compound  space group  case  method  remark  result
paramontroseite vanadium dioxide  Pnma  -  PBEsol+DMFT  -  maximum long-time d-shell magnetic moment in the paramagnetic phase 0.706 Bohr magnetons; largest instantaneous d-shell magnetic moment 1.587 Bohr magnetons; quasiparticle mass enhancement 2.102
orthorhombic LaFeSi2(001) slab  Cmcm  film thickness 4.0 Å  PBEsol+DMFT  -  maximum long-time d-shell magnetic moment in the paramagnetic phase 1.322 Bohr magnetons; largest instantaneous d-shell magnetic moment 2.078 Bohr magnetons; quasiparticle mass enhancement 2.646
monoclinic LaLuNb2O8  P2  oxygen-site fluorine (site 1 of 4), sublattice concentration 1/16  PBEsol+DMFT  -  maximum long-time d-shell magnetic moment in the paramagnetic phase 0.820 Bohr magnetons; largest instantaneous d-shell magnetic moment 1.490 Bohr magnetons
V2Ga  -  thin film exposing the (110) face, ≈11 Å thick, Ga → Al substitution at the outermost Ga sites  PBEsol+DMFT  -  maximum long-time d-shell magnetic moment in the paramagnetic phase 0.954 Bohr magnetons; largest instantaneous d-shell magnetic moment 2.146 Bohr magnetons; quasiparticle mass enhancement 1.711
rhombohedral GdCuO3  R-3c  copper-site cadmium, sublattice concentration 1/8  PBEsol+DMFT  -  maximum long-time d-shell magnetic moment in the paramagnetic phase 0.173 Bohr magnetons; largest instantaneous d-shell magnetic moment 0.952 Bohr magnetons
cubic YMnNi4  F-43m  yttrium-site calcium, sublattice concentration 1/4  PBEsol+DMFT  -  maximum long-time d-shell magnetic moment in the paramagnetic phase 3.866 Bohr magnetons; largest instantaneous d-shell magnetic moment 3.956 Bohr magnetons
cubic strontium ferrate(IV)  -  -  PBEsol+DMFT  -  maximum long-time d-shell magnetic moment in the paramagnetic phase 3.703 Bohr magnetons; largest instantaneous d-shell magnetic moment 3.871 Bohr magnetons
rhombohedral CrTaC2  R-3m  -  PBEsol+DMFT  -  maximum long-time d-shell magnetic moment in the paramagnetic phase 1.134 Bohr magnetons; largest instantaneous d-shell magnetic moment 2.166 Bohr magnetons
tetragonal tantalum dioxide  I41/a  tantalum-site niobium, sublattice concentration 1/8  PBEsol+DMFT  -  maximum long-time d-shell magnetic moment in the paramagnetic phase 0.033 Bohr magnetons; largest instantaneous d-shell magnetic moment 1.395 Bohr magnetons
tetragonal Fe8Pt  I4/mmm  -  PBEsol+DMFT  -  maximum long-time d-shell magnetic moment in the paramagnetic phase 2.159 Bohr magnetons; largest instantaneous d-shell magnetic moment 2.543 Bohr magnetons
FeCo2Al8  Immm  -  PBEsol+DMFT  not the ground state  maximum long-time d-shell magnetic moment in the paramagnetic phase 0.629 Bohr magnetons; largest instantaneous d-shell magnetic moment 1.732 Bohr magnetons; quasiparticle mass enhancement 1.647
orthorhombic CrMn2InN  Cmmm  neutral manganese-on-nitrogen antisite defect, 30-site supercell  PBEsol+DMFT  -  maximum long-time d-shell magnetic moment in the paramagnetic phase 1.951 Bohr magnetons; largest instantaneous d-shell magnetic moment 2.676 Bohr magnetons
Heusler TiFe2Ga  -  neutral gallium-on-titanium antisite defect, 32-site supercell  PBEsol+DMFT  -  maximum long-time d-shell magnetic moment in the paramagnetic phase 0.594 Bohr magnetons; largest instantaneous d-shell magnetic moment 1.812 Bohr magnetons
monoclinic Cs4CrSeS3  Cm  -  PBEsol+DMFT  -  maximum long-time d-shell magnetic moment in the paramagnetic phase 2.108 Bohr magnetons; largest instantaneous d-shell magnetic moment 2.557 Bohr magnetons
tetragonal HfTiFe2Ir2Ga2  P-4m2  -  PBEsol+DMFT  -  maximum long-time d-shell magnetic moment in the paramagnetic phase 0.170 Bohr magnetons; largest instantaneous d-shell magnetic moment 1.681 Bohr magnetons
orthorhombic vanadium oxydifluoride  Imm2  2D slab, 3 monolayers  PBEsol+DMFT  -  maximum long-time d-shell magnetic moment in the paramagnetic phase 1.057 Bohr magnetons; largest instantaneous d-shell magnetic moment 1.562 Bohr magnetons